Calculated properties

PBEsol run on Cu₂Ir (space group #164) finished: density of states N(E) averaged over approximately E_F ± 0.4 eV = 0.668 states/eV per atom
vdW-DF3-opt2 run on CMo₄N₄Ta (space group #156) finished: density of states N(E) averaged over approximately E_F ± 0.4 eV = 0.411 states/eV per atom
PBEsol run on W2Cr2CN3 (space group P-6m2) finished: density of states N(E) averaged over approximately E_F ± 0.4 eV = 0.546 states/eV per atom
PBEsol run on B₆MoV₂ (space group #191), W on the vanadium site, sublattice concentration 1/6 finished: density of states N(E) averaged over approximately E_F ± 0.4 eV = 0.455 states/eV per atom
r²SCAN run on CSi₄Sn (space group #44), neutral Si vacancy (site 2 of 4), 30-site supercell finished: density of states N(E) averaged over approximately E_F ± 0.4 eV = 0.067 states/eV per atom
optB88-vdW run on PdCuAl2 (space group P4/mmm), neutral Cu-on-Pd antisite, 32-atom cell finished: density of states N(E) averaged over approximately E_F ± 0.4 eV = 0.209 states/eV per atom
PBEsol run on Co₂Ni (space group #141) finished: density of states N(E) averaged over approximately E_F ± 0.4 eV = 1.076 states/eV per atom, spin polarisation near the Fermi level = -63.01 %, highest spin moment of any atom = 1.680 μB
r²SCAN run on ScAu4Zn3 (space group P4/mmm) finished: density of states N(E) averaged over approximately E_F ± 0.4 eV = 0.342 states/eV per atom
HSEsol run on hexagonal Si₃Ti₅, Fe on the Ti site (15-fold site), sublattice concentration 1/20 finished: density of states N(E) averaged over approximately E_F ± 0.4 eV = 0.391 states/eV per atom, spin polarisation near the Fermi level = 3.64 %, net magnetic moment of the simulation cell (spin only) = 3.624 μB, highest spin moment of any atom = 3.025 μB
optB86b-vdW run on Ag2GaSnSe4 (space group I-4), Mn substituting for Ag (site 1 of 2), 1 in 10 finished: density of states N(E) averaged over approximately E_F ± 0.4 eV = 0.241 states/eV per atom, spin polarisation near the Fermi level = 13.75 %, net magnetic moment of the simulation cell (spin only) = 3.056 μB, highest spin moment of any atom = 3.918 μB
PBEsol run on Sc₅Si₃ (space group #193), Ge on the Sc site (8-fold site), sublattice concentration 1/20 finished: density of states N(E) averaged over approximately E_F ± 0.4 eV = 0.696 states/eV per atom
vdW-DF3-opt2 run on Al₃Co₂Ti (space group #123) finished: density of states N(E) averaged over approximately E_F ± 0.4 eV = 0.601 states/eV per atom
LDA run on Zr3S (space group P1) finished: density of states N(E) averaged over approximately E_F ± 0.4 eV = 0.827 states/eV per atom
rev-vdW-DF2 run on ordered Zr₀.₇₅Ti₀.₂₅Se₂ (space group #164) finished: density of states N(E) averaged over approximately E_F ± 0.4 eV = 0.214 states/eV per atom, energy of mixing ΔE_mix (reference states: TiSe₂ and ZrSe₂, both in space group P-3m1) = 14.45 meV per atom
r²SCAN+SOC run on AlNbNi₂ (space group #123), Au on the Ni site, 5% Au substitution finished: density of states N(E) averaged over approximately E_F ± 0.4 eV = 0.670 states/eV per atom
PBEsol run on AgPt₂Zr (space group #139) finished: density of states N(E) averaged over approximately E_F ± 0.4 eV = 0.353 states/eV per atom
PBEsol run on MgNi₄Sb (space group #216) finished: density of states N(E) averaged over approximately E_F ± 0.4 eV = 1.019 states/eV per atom
r²SCAN run on CrPd5Te (space group P4/mmm), P substituting for Te, 1 in 4 (remark: not the ground state) finished: density of states N(E) averaged over approximately E_F ± 0.4 eV = 0.711 states/eV per atom, spin polarisation near the Fermi level = 61.91 %, net magnetic moment of the simulation cell (spin only) = 15.59 μB, highest spin moment of any atom = 3.676 μB
PBEsol run on Fe₂Ir₉Rh (space group #123) finished: density of states N(E) averaged over approximately E_F ± 0.4 eV = 1.133 states/eV per atom, spin polarisation near the Fermi level = 5.20 %, highest spin moment of any atom = 1.003 μB
HSE06 run on Zr3Ti3Au2 (space group Pmm2), neutral Zr vacancy (site 2 of 2), 32-atom cell finished: density of states N(E) averaged over approximately E_F ± 0.4 eV = 0.671 states/eV per atom
PBEsol run on Bi₃Pd₂Sb₃Zr₄ (space group #42) finished: density of states N(E) averaged over approximately E_F ± 0.4 eV = 0.589 states/eV per atom
SOGGA run on La₄Ni₃Pt (space group #25) finished: density of states N(E) averaged over approximately E_F ± 0.4 eV = 0.801 states/eV per atom
HSE06 run on BCo₄La (space group #191) (remark: doubtful: it relaxed to a cell whose proportions differ from the given one's by over 8%) finished: density of states N(E) averaged over approximately E_F ± 0.4 eV = 0.372 states/eV per atom, spin polarisation near the Fermi level = -8.31 %, highest spin moment of any atom = 2.138 μB
LDA run on Cu₃In₄Ni₅ (space group #156), Pb on the In site (next to 3 Cu, 3 In and 8 Ni), sublattice concentration 1/12 finished: density of states N(E) averaged over approximately E_F ± 0.4 eV = 0.575 states/eV per atom
GAM run on Ca3Al2Si2 (space group C2/m) finished: density of states N(E) averaged over approximately E_F ± 0.4 eV = 0.348 states/eV per atom
r²SCAN run on güggenite (Cu₂MgO₃), Bi on the Cu site, 25% Bi substitution finished: density of states N(E) averaged over approximately E_F ± 0.4 eV = 0.346 states/eV per atom
HSE06+D3(BJ) run on Br₂Ca₃Cu₂O₄ (space group #139), Cl on the Br site, 25% Cl substitution finished: density of states N(E) averaged over approximately E_F ± 0.4 eV = 0.116 states/eV per atom
r²SCAN run on Co₄Si₄TaTi₃ (space group #25) finished: density of states N(E) averaged over approximately E_F ± 0.4 eV = 0.766 states/eV per atom
LDA run on AgPd₃Ti₂ (space group #99), Cd on the Ag site, sublattice concentration 1/4 finished: density of states N(E) averaged over approximately E_F ± 0.4 eV = 0.598 states/eV per atom
TM run on Pt₂Sn₃ (space group #194), Re on the Sn site (6-fold site), 4.17% Re substitution finished: density of states N(E) averaged over approximately E_F ± 0.4 eV = 0.319 states/eV per atom, spin polarisation near the Fermi level = -0.07 %, net magnetic moment of the simulation cell (spin only) = 1.192 μB, highest spin moment of any atom = 1.088 μB
BEEF-vdW run on AlCuPt₂ (space group #123), neutral He interstitial, 32-site supercell finished: density of states N(E) averaged over approximately E_F ± 0.4 eV = 0.223 states/eV per atom
MS-B86bl run on B₂Rh₅Sc₂Ti (space group #127), C on the B site, sublattice concentration 1/8 finished: density of states N(E) averaged over approximately E_F ± 0.4 eV = 0.299 states/eV per atom